Calculated properties

With r2SCAN, we obtain for orthorhombic TaNbAs<sub>2</sub> (space group No. 44) (ε<sub>biax</sub> = +2.4% in the (001) plane) a lattice constant a of 3.524 Å, a lattice constant b of 3.541 Å, a lattice constant c of 11.50 Å, a density of 9.805 g/cm³, a mean distance to the nearest neighbour of 2.629 Å and a shortest distance from As to its first shell of neighbours of 2.628 Å.
Calculations on orthorhombic CoPt<sub>2</sub>Cu<sub>2</sub>Al (space group No. 42) with PBEsol yield a lattice constant a of 4.691 Å, a lattice constant b of 7.705 Å, a lattice constant c of 8.862 Å, a density of 12.51 g/cm³, a mean distance to the nearest neighbour of 2.408 Å and a shortest distance from Pt to its first shell of neighbours of 2.561 Å.
Calculations on orthorhombic Ta<sub>3</sub>W<sub>13</sub> (space group No. 38) ([010] axis strained uniaxially by +2%) with r2SCAN yield a lattice constant a of 6.352 Å, a lattice constant b of 9.214 Å, a lattice constant c of 8.979 Å, a density of 18.53 g/cm³, a mean distance to the nearest neighbour of 2.740 Å and a shortest distance from W to its first shell of neighbours of 2.716 Å.
Calculations on trigonal B<sub>4</sub>NP<sub>2</sub>As (space group No. 156) (P = 2.5 GPa) with r2SCAN yield a lattice constant a of 3.099 Å, a lattice constant c of 10.24 Å, a density of 3.787 g/cm³, a mean distance to the nearest neighbour of 1.829 Å, a shortest distance from P to its first shell of neighbours of 1.908 Å and a longest distance from P to its first shell of neighbours of 1.969 Å.
Calculations on La4NiO8 (space group Cmmm) with HSE06 yield a lattice constant a of 5.288 Å, a lattice constant b of 12.69 Å, a lattice constant c of 5.301 Å, a density of 6.931 g/cm³ and a mean distance to the nearest neighbour of 2.078 Å.
With PBE+U, we obtain for orthorhombic Sr<sub>3</sub>CoNbO<sub>7</sub> (space group No. 41) a lattice constant a of 5.539 Å, a lattice constant b of 5.538 Å and a lattice constant c of 21.79 Å.
With r2SCAN, we obtain for PtAu8 (space group I4/mmm) a lattice constant a of 8.705 Å, a lattice constant c of 4.096 Å, a density of 18.95 g/cm³ and a mean distance to the nearest neighbour of 2.882 Å.
Calculations on monoclinic MgZn<sub>7</sub>O<sub>8</sub> (space group No. 8) with r2SCAN yield a lattice constant a of 10.42 Å, a lattice constant b of 6.489 Å, a lattice constant c of 7.661 Å, a density of 5.331 g/cm³, a mean distance to the nearest neighbour of 1.970 Å and a β of the conventional cell of 132.8 °.
With r2SCAN, we obtain for tetragonal Rb<sub>3</sub>O<sub>4</sub>F (space group No. 139) a lattice constant a of 4.056 Å, a lattice constant c of 19.69 Å, a density of 3.481 g/cm³ and a mean distance to the nearest neighbour of 2.043 Å.
Calculations on triclinic C<sub>18</sub>H<sub>12</sub>Br<sub>4</sub> (space group No. 2) (P = 2 GPa) with r2SCAN+D3(BJ) yield a lattice constant a of 6.613 Å, a lattice constant b of 7.130 Å, a lattice constant c of 8.732 Å, a density of 2.406 g/cm³, a mean distance to the nearest neighbour of 1.232 Å and a shortest distance from C to its first shell of neighbours of 1.078 Å.
Calculations on tetragonal SrNbPO<sub>2</sub> (space group No. 123) with r2SCAN yield a lattice constant a of 4.075 Å, a lattice constant c of 5.004 Å, a density of 4.867 g/cm³ and a mean distance to the nearest neighbour of 2.299 Å.
Calculations on orthorhombic Nb<sub>2</sub>WMo<sub>4</sub> (space group No. 42) ([010] axis strained uniaxially by +1.2%) with r2SCAN yield a lattice constant a of 3.185 Å, a lattice constant b of 4.577 Å, a lattice constant c of 31.40 Å, a density of 10.93 g/cm³, a mean distance to the nearest neighbour of 2.734 Å and a shortest distance from W to its first shell of neighbours of 2.709 Å.